Calculated properties

According to r2SCANh, Sr₃Bi₂O₆ (R3c, No. 161) has a volume of 17.9 Å³/atom.
At the r2SCAN level, monoclinic LaTaO4 (P21/c) shows a formation energy of -3.53 eV/atom.